Q: What does GGA-PBEsol give for polar orthorhombic (Pca21) ZrO2 with Ca on 3.12% of the cation sites and compensating vacancies on 1.56% of the O sites ((111) film at 0% biaxial strain, one quasi-random Zr31CaO63 cell) (remark: not checked against measurements)?
A: The mean static permittivity (at fixed strain) is 26.4, the static permittivity normal to the film (at fixed strain) is 26.9, the mean optical permittivity is 5.44, the static permittivity along the long axis a (at fixed strain) is 22.5, the static permittivity along b (at fixed strain) is 28.2 and the static permittivity along the polar axis c (at fixed strain) is 28.4.

Task: estimate the DD-r²SCAN result for the Re$_{Zr}$ defect in monoclinic ZrO$_2$ (P2$_1$/c) (μ$_{tot}$(q = +1) = 2 μB, μ$_{tot}$(q = 0) = 3 μB) (remark: a lower electronic state was found; such values missed their lab check).
Answer: vertical emission energy if radiative (electron capture at charge +1) 1.09 eV and vertical photoionization energy (electron release from charge 0) 4.21 eV

Q: What does rev-vdW-DF2 give for Al(Me-amd)(C2H5)2 adsorbed on Al/Co-terminated CoAl(110) (Me-amd: N,N'-dimethylacetamidinate)?
A: The shortest bond from adsorbate Al to surface Co is 2.40 Å, the shortest bond from adsorbate Al to surface Al is 3.01 Å, the shortest bond from adsorbate N to surface Al is 2.05 Å, the shortest bond from adsorbate N to surface Co is 2.01 Å, the Al-C bond length within the adsorbate is 2.02 Å and the longest C-C bond length within the adsorbate is 1.54 Å.

Task: estimate the DD-PBE0 on HSE06 geometries result for C on O's site in monoclinic HfO2 (P21/c) (charge +1, spin 1/2, on the O site with 3 Hf at a mean 2.08 Å, about C1 symmetry, nucleus: O with 3 Hf at 2.05 to 2.13 Å, 2.72 Å from the atom with the most spin) (remark: the sign means little, as η is near 1).
Answer: quadrupole coupling eQVzz/h of ¹⁷O -0.73 MHz

Task: estimate the LAK on r²SCAN geometries result for a Ga atom (bonded to 4 O; 2.60 Å from the defect) at an O vacancy (charge +2; the missing O was bonded to 2 In and 1 Ga; nearest metals In at 2.5 Å, In at 2.6 Å, Ga at 2.6 Å, Ga at 3.2 Å and Zn at 3.2 Å) in InGaZnO$_4$ (amorphous, quench rate = 3 K/ps) (remark: such values missed their lab check; a learned potential made the glass).
Answer: quadrupole coupling C_Q of ⁷¹Ga -28.9 MHz

Q: What does a collision-limit estimate on CCSD(T)//PBE0-D3(BJ) give for the gas-phase reaction Rh(EtCp)(cod) → Rh(cod) + EtCp (cod: 1,5-cyclooctadiene) (remark: not checked against measurements)?
A: The log10 of an upper bound on the high-pressure rate constant in s⁻¹ (200 °C) is -24.7, the log10 of an upper bound on the high-pressure rate constant in s⁻¹ (300 °C) is -16.7 and the log10 of an upper bound on the high-pressure rate constant in s⁻¹ (400 °C) is -11.0.

Task: estimate the PBEsol ΔSCF on r²SCAN+rVV10 geometries result for an O atom (in CH3O3S; bonded to S; accepting 2 H bonds from O) of the adsorbed product of the step OH* + MeSO3H → O3SMe* + H2O on α-cristobalite SiO$_2$ (101) with silanol number α$_{OH}$ = 4.9 nm⁻² (single silanols) (coverage = 0.61/nm2) (remark: its lab check passed, but had no case like this; the product may have lower forms).
Answer: core-level O 1s binding energy (from the vacuum level of the adsorbate-free surface, calibrated to one measured line) 538.42 eV and core-level O 1s binding-energy shift (relative to the substrate's own line) 0.48 eV

Q: What does HSE give for tetragonal (P42/nmc) ZrO2 with Be on 3.12% of the cation sites and compensating vacancies on 1.56% of the O sites (stress-free, one quasi-random Zr31BeO63 cell) (remark: not checked against measurements; the tetragonal cell is distorted, and is tetragonal only on average; the cell is held, and may deform if free)?
A: The mean optical permittivity is 4.62.

Task: estimate the transition-state theory on rev-vdW-DF2//r²SCAN+rVV10 result for the reaction Mo(CO)6 → Mo(CO)5* + CO* at a full inhibitor layer of isopropanol (bound by iPrOH → C3H7O* + ½ H2; 3.9 per nm²), less one molecule per cell, on bare Mo(110) (1.54 nm² cell, gas at 10 Pa) (remark: not checked against measurements; from a constrained structure, not a true saddle; the inhibitors move aside, over an unknown barrier; with estimated vibrations).
Answer: log10 of the net rate per site in s⁻¹, ignoring competing reactions (150 °C) 4.2, log10 of the net rate per site in s⁻¹, ignoring competing reactions (250 °C) 4.2 and log10 of the net rate per site in s⁻¹, ignoring competing reactions (350 °C) 4.1

Q: What does rev-vdW-DF2 give for an ordered monolayer of the carboxylic acid C19H38O2 (R-COOH → RCOO* + ½ H2, R = octadecyl) on (110) face of bare tungsten (4.04 molecules/nm², 2 per cell) (remark: not checked against measurements)?
A: The reaction energy per molecule (from the uncoated surface and the gas, negative if favourable) is -3.58 eV, the reaction energy per area (from the uncoated surface and the gas, negative if favourable) is -14.5 eV/nm² and the work function of the uncoated surface is 5.06 eV.

Task: estimate the r²SCAN with HSE06 band edges result for Be on Al's site in InAl7N8 (Cm) (an ordered alloy, on the 4b site with 4 N neighbours at a mean 1.89 Å) (remark: a further charge may be stable; this method missed its lab check).
Answer: highest stable charge 0.00 e and lowest stable charge -1 e

Task: estimate the GGA-PBEsol result for the step along [011] on the Al-ended (100) surface of NiAl (Pm-3m) (unreconstructed, one layer high, from the vicinal (2 -1 1) surface with terraces 4.0 Å wide, third lowest-energy edge termination in PBEsol at midway chemical potentials, whose least coordinated atom is Al with 4 neighbours, with 1 more Al atom per period than the crystal and its terraces would have) (remark: the same calculation in r2SCAN+rVV10 missed its lab check).
Answer: step formation energy per period (chemical potentials midway between the pure elements' limits) 1394 meV, step formation energy per length (chemical potentials midway between the pure elements' limits) 344.3 meV/Å, step formation energy per period (Ni-rich, at pure Ni's chemical potential) 2073 meV and step formation energy per period (Al-rich, at pure Al's chemical potential) 715 meV

Task: estimate the r²SCAN result for decohesion between adjacent (111) planes in cubic Ag (Fm-3m) (cleaved between atomic layers spaced 2.37 Å apart) (remark: not checked against measurements).
Answer: relaxed work of separation (both faces together, in the 1×1 cell) 1.838 J/m², rigid work of separation (both faces together, unrelaxed) 1.841 J/m², peak traction (in rigid separation) 12.0 GPa, opening at the peak traction 0.51 Å and rigid work of separation per broken bond 0.28 eV

Task: estimate the rev-vdW-DF2 result for the reaction CH3O* → CH3* + O* on Ni/Si-terminated NiSi(010) (axes b < a < c) (remark: this method missed its lab check).
Answer: activation barrier from the adsorbed reactant 1.39 eV

Q: What does ωB97X-D3(BJ) give for the transition state of the gas-phase protolysis GeCl4 + N2H4 → GeCl3NHNH2 + HCl (singlet path)?
A: The H-Cl distance (forming bond) is 1.69 Å and the H-Cl Mayer bond order (forming bond) is 0.43.

Task: estimate the r²SCAN result for one impact of a neutral 25 eV Ar atom on clean Ge(100)-p(2×2) with buckled dimers (incident along the normal, on a line that passes 0.78 Å from Ge 3.0 Å below the top and 1.28 Å from Ge 4.4 Å below the top, slab at 0 K, at the moment of the greatest force on the projectile) (remark: not checked against measurements; one trajectory, not a mean).
Answer: potential energy (relative to the slab at rest and the projectile far away) 13.42 eV

Q: What does HSE give for a nearest-neighbor Vac$_{Si}$–F$_{i}$ pair in diamond cubic Si (charge 0, spin 1/2, about Cs symmetry, nucleus: Si with 3 Si at 2.32 to 2.33 Å, with the most spin) (remark: the isotropic part lacks core polarization)?
A: The isotropic ²⁹Si hyperfine coupling a is -281 MHz and the axial ²⁹Si hyperfine coupling b (A∥ = a + 2b) is -62.4 MHz.

Q: What does rev-vdW-DF2 give for the reaction Ru(Me-amd)(CO)2* → Ru(CO)2* + Me-amd* on Ru(0001) (Me-amd: N,N'-dimethylacetamidinate) (remark: DFT didn't follow the whole path)?
A: The Ru-N distance in the transition state (breaking bond) is 2.81 Å, the magnitude of the transition state's imaginary frequency (rigid slab) is 75 cm-1, the net Bader charge on the adsorbate in the transition state is -0.88 e and the zero-point correction to the forward barrier is -0.04 eV.

Task: estimate the PBEsol ΔSCF on HSE06 geometries result for a Zr atom (bonded to 7 O at 2.09 to 2.32 Å; 3.8 Å from the defect's centre; 3.6 Å into the orthorhombic Hf0.5Zr0.5O2 from the interface) at interstitial H (charge +1; 2.2 Å into the orthorhombic Hf0.5Zr0.5O2 from the interface) in a stack of o-Hf$_{0.5}$Zr$_{0.5}$O$_2$(100) on a-SiO$_2$ (remark: atoms' shifts narrowly missed their lab check; one small model of the interface; the alloy is an ordered stand-in).
Answer: core-level Zr 3d binding-energy shift (relative to the mean line inside the orthorhombic Hf0.5Zr0.5O2 without the defect) 0.15 eV, initial-state part of the Zr 3d shift (relative to the mean line inside the orthorhombic Hf0.5Zr0.5O2 without the defect) 0.15 eV and final-state (screening) part of the Zr 3d shift (relative to the mean line inside the orthorhombic Hf0.5Zr0.5O2 without the defect) 0.00 eV

Q: What does scalar-relativistic Hartree-Fock give for a neutral Na atom interacting with a neutral Ni atom in vacuum (unrestricted formalism, lowest electronic state obtained) (remark: unlike r2SCAN's)?
A: The net number of unpaired spins (2.2 Å apart) is 3.

Task: estimate the RPBE//r²SCAN+rVV10 result for the etch step F2(g) → F (on 1 Al) + F (on 1 O) (F2 breaking its F-F bond) on pristine α-Al$_2$O$_3$(0001) (simulation box with 1.37 nm² in-plane area) (remark: not checked against measurements).
Answer: reaction energy (from the separated reactants to the product) -2.69 eV

Q: What does ωB97X-D3(BJ) give for the AlH(CH$_3$)$_2$···AlH$_2$Cl product complex formed by gas-phase ligand exchange between Al(CH$_3$)$_2$Cl and AlH$_3$ (2S+1 = 1)?
A: The Al-Cl distance (bond that the reaction breaks) is 3.95 Å, the Al-Cl Mayer bond order (bond that the reaction breaks) is 0.00, the Al-H distance (bond that the reaction breaks) is 1.71 Å, the Al-H Mayer bond order (bond that the reaction breaks) is 0.51, the Al-H distance (bond that the reaction forms) is 1.77 Å and the Al-H Mayer bond order (bond that the reaction forms) is 0.42.

Task: estimate the PBE0-D3(BJ)//ωB97X-D3(BJ) result for the gas-phase dissociative ionization e⁻ + GaMe2(CF3) → GaMe2 + CF3⁺ + 2 e⁻ (remark: not checked against measurements).
Answer: thermochemical threshold energy at 0 K 12.20 eV

Task: estimate the ωB97M-V without VV10//ωB97X-D3(BJ) result for gaseous AlH2(AsH3) (name: (arsine)dihydridoaluminium) (remark: not checked against measurements).
Answer: mean static electronic polarizability 12.7 Å³

Q: What does r²SCAN give for S on Ge's site in GeSi3 (P-4m2) (an ordered alloy) (remark: may be far off, from a poor partition)?
A: The Bader charge of the S atom (defect charge +2) is -1.24 e, the Bader charge of the S atom (defect charge +1) is -1.13 e and the Bader charge of the S atom (defect charge 0) is -1.05 e.

Q: What does PBE0-D3(BJ)//ωB97X-D3(BJ) give for the gas-phase dissociative ionization e⁻ + RuBr2(CO)3 → RuBr(CO)3⁺ + Br + 2 e⁻ (remark: not checked against measurements)?
A: The thermochemical threshold energy at 0 K is 10.49 eV.

Task: estimate the PBE0-D3(BJ)//ωB97X-D3(BJ) result for the gas-phase dissociative electron attachment e⁻ + ZrCl3(NMe2) → ZrCl3⁻ + NMe2 (remark: not checked against measurements; a ground state's spin is unsure).
Answer: thermochemical threshold energy at 0 K 2.48 eV

Q: What does HSE give for a nearest-neighbor C$_{N}$–H$_{i}$ pair in wurtzite AlN (charge +1, spin 1/2, about Cs symmetry, nucleus: N with 4 Al at 1.87 to 1.90 Å, 3.03 Å from the atom with the most spin, mean of 2 alike)?
A: The isotropic ¹⁴N hyperfine coupling a is 3.89 MHz, the axial ¹⁴N hyperfine coupling b (A∥ = a + 2b) is 2.93 MHz, the quadrupole coupling eQVzz/h of ¹⁴N is 0.24 MHz, the field-gradient asymmetry η is 0.78, the net spin on the atom (in its Voronoi cell) is 0.052 electrons and the net s spin on the atom (in its PAW sphere) is 0.002 electrons.

Task: estimate the LAK on r²SCAN geometries result for an O atom (bonded to 3 In and 1 Zn at 2.05 to 2.17 Å) in amorphous In-Zn mixed oxide with a molar In-to-Zn ratio of 1:1 (pristine structure from quench run 3) (remark: such values missed their lab check; a learned potential made the glass).
Answer: quadrupole coupling C_Q of ¹⁷O 2.34 MHz

Task: estimate the r²SCAN+SOC + Boltzmann transport with a constant relaxation time result for tetragonal BaNiSn$_3$ (I4mm) (r2SCAN-relaxed structure) (remark: the same calculation in r2SCAN missed its lab check on Hall coefficients for a constant mean free path).
Answer: ordinary weak-field Hall coefficient at 295 K (negative if electron-like) (field along a) 3.81 ×10⁻¹⁰ m³/C, ordinary weak-field Hall coefficient at 295 K (negative if electron-like) (field along c) 4.92 ×10⁻¹⁰ m³/C and ordinary weak-field Hall coefficient at 295 K (negative if electron-like) (averaged over directions) 4.18 ×10⁻¹⁰ m³/C

Q: What does harmonic transition-state theory on optB88-vdW//rev-vdW-DF2 give for decomposition of adsorbed Al(CH$_3$)$_3$Cl to adsorbed Al(CH$_3$)$_2$Cl and adsorbed CH$_3$ on Al-terminated θ-CuAl$_2$(001) (remark: the same calculation in rev-vdW-DF2 missed its lab check on barriers; the saddle has no imaginary mode on a rigid slab; an earlier saddle may be higher)?
A: The log10 of the forward rate constant in s⁻¹ (200 °C) is 9.0, the log10 of the forward rate constant in s⁻¹ (300 °C) is 9.6, the log10 of the forward rate constant in s⁻¹ (400 °C) is 10.0 and the log10 of the backward rate constant in s⁻¹ (300 °C, per site at unit coverages) is 4.5.

Task: estimate the r²SCAN-D4//ωB97X-D3(BJ) result for the gas-phase electron-impact dissociative ionization Co(CO)$_2$(NO)(N$_2$) + e⁻ → NO⁺ + Co(CO)$_2$(N$_2$) + 2e⁻ (remark: not checked against measurements).
Answer: thermochemical threshold energy at 0 K 11.98 eV